First-principles data

At the hybrid DFT (HSE06) level, $\mathrm{Zn_{Al}}$ in ordered Ga$_{0.75}$Al$_{0.25}$P$_{0.25}$As$_{0.75}$ in Pmm2 (1 of 4 replaced) shows a calculated max. energy gap near E$_{F}$ of 1.827 eV and a calculated energy of the lowest unoccupied state relative to the highest occupied state of 0.000 eV.

According to r2SCAN+D3(BJ)-ATM, ordered Cs$_{0.5}$Na$_{0.5}$MgSb in P4mm has a calculated max. energy gap near E$_{F}$ of 1.312 eV and a calculated energy of the lowest unoccupied state relative to the highest occupied state of 1.312 eV.

According to HISS, $\mathrm{Sr_{Pb}}$ (site 1 of 2) in Pb$_{2}$VO$_{2}$F$_{5}$ in P$\bar{1}$ (1 of 8 replaced) has a calculated max. energy gap near E$_{F}$ of 4.815 eV and a calculated energy of the lowest unoccupied state relative to the highest occupied state of 4.815 eV.

According to hybrid DFT (HSE06), Ba$_{2}$UCuO$_{6}$ in I4/m has a calculated max. energy gap near E$_{F}$ of 3.186 eV, a calculated energy of the lowest unoccupied state relative to the highest occupied state of 3.186 eV and a maximum local spin moment of 0.725 μB.

At the hybrid DFT (HSE06) level, $\mathrm{Pb_{Si}}$ (4-fold site) in BaSi$_{4}$O$_{9}$ in P$\bar{6}$c2 (1 of 8 replaced) shows a calculated max. energy gap near E$_{F}$ of 4.068 eV and a calculated energy of the lowest unoccupied state relative to the highest occupied state of 4.068 eV.

According to CAM-B3LYP, neutral $\mathrm{V_{S}}$ (site 4 of 5) in ordered Mg$_{0.4}$Cd$_{0.6}$S in R3m (periodic cell with 30 atoms) has a calculated max. energy gap near E$_{F}$ of 4.924 eV and a calculated energy of the lowest unoccupied state relative to the highest occupied state of 4.924 eV.

According to DFT (PBEsol), $\mathrm{Ca_{Rb}}$ in CsRbOsO$_{4}$ in I$\bar{4}$ (1 of 4 replaced) has a calculated max. energy gap near E$_{F}$ of 1.256 eV and a calculated energy of the lowest unoccupied state relative to the highest occupied state of 0.043 eV.

According to DFT (PBEsol), Br substituting for Cl in Ba2AuO2Cl in R-3m (1 in 7) has a calculated max. energy gap near E$_{F}$ of 2.233 eV and a calculated energy of the lowest unoccupied state relative to the highest occupied state of 2.233 eV.

According to hybrid DFT (HSE06), a neutral P vacancy (site 1 of 4) in In6GaP7 in Imm2 (28-atom cell) (remark: doubtful) has a calculated max. energy gap near E$_{F}$ of 0.891 eV.

At the r2SCAN+D3(BJ) level, neutral $\mathrm{V_{N}}$ (site 6 of 8) in ordered In$_{0.375}$Ga$_{0.625}$N in Pm (periodic cell with 32 atoms) shows a calculated max. energy gap near E$_{F}$ of 1.491 eV and a calculated energy of the lowest unoccupied state relative to the highest occupied state of 0.000 eV.

At the hybrid DFT (HSE06) level, neutral $\mathrm{S_{Se}}$ (site 3 of 3) in ordered ZnS$_{0.5}$Se$_{0.5}$ in Pm (periodic cell with 24 atoms) shows a calculated max. energy gap near E$_{F}$ of 2.785 eV and a calculated energy of the lowest unoccupied state relative to the highest occupied state of 2.785 eV.

According to TM, $\mathrm{Lu_{Ca}}$ in CaHfSiO$_{5}$ in C2/c (16.7% Lu-doped) has a calculated max. energy gap near E$_{F}$ of 4.807 eV and a calculated energy of the lowest unoccupied state relative to the highest occupied state of 0.000 eV.

At the HISS level, a neutral Cd-on-Te antisite (site 1 of 3) in MgCdSTe in P3m1 (36-atom cell) shows a calculated max. energy gap near E$_{F}$ of 0.887 eV and a calculated energy of the lowest unoccupied state relative to the highest occupied state of 0.665 eV.

According to hybrid DFT (HSE06), Sb substituting for Bi (site 1 of 2) in Sr2Bi2O7 in Imma (1 in 8) has a calculated max. energy gap near E$_{F}$ of 1.796 eV and a calculated energy of the lowest unoccupied state relative to the highest occupied state of 1.796 eV.

According to r2SCAN+D3(BJ), $\mathrm{P_{N}}$ (next to 3 Mg and 2 Ta) in Mg$_{2}$TaN$_{3}$ in C2/c (1 of 24 replaced) has a calculated max. energy gap near E$_{F}$ of 1.671 eV and a calculated energy of the lowest unoccupied state relative to the highest occupied state of 1.671 eV.

At the DFT (LDA) level, $\mathrm{Cd_{Ag}}$ (4-fold site) in Ag$_{6}$GeSO$_{8}$ in I4$_{1}$/amd (1 of 12 replaced) shows a calculated max. energy gap near E$_{F}$ of 0.394 eV and a calculated energy of the lowest unoccupied state relative to the highest occupied state of 0.000 eV.

At the evGW@r2SCAN level, $\mathrm{Ag_{Cu}}$ in copper cobalt germanium sulfide (Cu$_{2}$CoGeS$_{4}$) in I$\bar{4}$2m (1 of 8 replaced) (remark: not the ground state) shows a calculated max. energy gap near E$_{F}$ of 1.228 eV and a calculated energy of the lowest unoccupied state relative to the highest occupied state of 1.228 eV.

According to DSH, $\mathrm{Tl_{Rb}}$ (site 1 of 2) in Rb$_{3}$InI$_{4}$ in Cmmm (1 of 12 replaced) has a calculated max. energy gap near E$_{F}$ of 4.749 eV and a calculated energy of the lowest unoccupied state relative to the highest occupied state of 4.749 eV.

At the hybrid DFT (HSE06) level, $\mathrm{O_{F}}$ (site 1 of 3) in NiBF$_{5}$ in C2/c (1 of 20 replaced) (remark: not the ground state) shows a calculated max. energy gap near E$_{F}$ of 3.360 eV, a calculated energy of the lowest unoccupied state relative to the highest occupied state of 3.360 eV, a net magnetic moment of the simulation cell (spin only) of 9 μB and a maximum local spin moment of 1.825 μB.

At the hybrid DFT (HSE06) level, $\mathrm{Se_{P}}$ (site 2 of 6) in In$_{2}$AlP$_{3}$ in P3m1 (4.17% Se-doped) shows a calculated max. energy gap near E$_{F}$ of 1.524 eV and a calculated energy of the lowest unoccupied state relative to the highest occupied state of 0.000 eV.

At the DFT (PBEsol) level, $\mathrm{As_{O}}$ (site 2 of 3) in magnesium monoxide (MgO) in Ibam (1 of 24 replaced) shows a calculated max. energy gap near E$_{F}$ of 1.185 eV and a calculated energy of the lowest unoccupied state relative to the highest occupied state of 0.429 eV. When undoped MgO (Fm-3m) is measured, the band gap is 7.7 eV (approximate).

At the DFT (LDA) level, Cl substituting for Se in CdHg2S2Se in C2 (1 in 4) shows a calculated max. energy gap near E$_{F}$ of 0.207 eV and a calculated energy of the lowest unoccupied state relative to the highest occupied state of 0.000 eV.

According to hybrid DFT (HSE06), IrPTe in Pca2$_{1}$ has a calculated max. energy gap near E$_{F}$ of 1.388 eV and a calculated energy of the lowest unoccupied state relative to the highest occupied state of 1.388 eV.

According to hybrid DFT (HSE06), $\mathrm{Nb_{Mo}}$ in ordered W$_{0.5}$Mo$_{0.5}$S$_{0.5}$Se$_{1.5}$ in P$\bar{6}$m2 (1 of 6 replaced) has a calculated max. energy gap near E$_{F}$ of 0.358 eV and a calculated energy of the lowest unoccupied state relative to the highest occupied state of 0.000 eV.